Computed values

Compound & Symmetry & Case & Method & Remark & Result \\
\hline
Ge-substituted cubic BN (F-43m) ([Ge] = 2.7×10²¹ cm⁻³, 3.12% of N sites) & - & neutral dopants in a periodic supercell, lattice constants fixed at the undoped r2SCAN values, 3m site symmetry, without SOC & DFT (r2SCAN) & not checked against measurements; another form is close in energy, and other methods may prefer it & normalized valence-band group velocity (to the undoped band), corrected for dopant-superlattice folding, at the one-hole-per-dopant level 0.84; unfolded valence-band spectral weight retained at the filling level for one hole per dopant atom 68 %; Ge character of the VB at the one-hole-per-dopant Fermi level 1.7 %; undoped-host share of the valence band on the replaced atom at the Fermi level for one hole per dopant 2.6 % \\
Mo((CH3)3CN)2(N(CH3)2)2 adsorbed on Mo(321) precovered with 9.0 NH per nm² & - & in-plane cell area 1.67 nm² & RPBE//rev-vdW-DF2 & the same calculation in rev-vdW-DF2 missed its lab check on clean surfaces; the layer rearranges into a higher form than its reference, and a lower one may exist; it may split as it lands; an adsorbed state may be short-lived; the search may have missed a lower arrangement of the layer & adsorption energy penalty vs. the clean surface (positive = weaker binding) 1.60 eV \\
hafnium zirconate & Pc & La–C complex (La_Zr–C_O), polar orthorhombic phase, Hf and Zr in alternate (001) planes, charge +1, at a 4-fold site of O, C1 symmetry, local vibrational mode: the only one & DFT (r2SCAN) & its lab check passed, but had no case like this; the structure may be metastable in r2SCAN & harmonic vibrational frequency shift on substituting ¹³C for the defect's ¹²C -22.1 cm-1 \\
rhombohedral lanthanum aluminium oxide & - & Zn interstitial migration, path: the lowest for long-range travel, charge +2 & DFT (r2SCAN) & rough, as the host's stress is far from linear; it may have changed its form; not checked against measurements & migration energy at +1% strain under uniaxial stress along [100], most favorable orientation 0.908 eV \\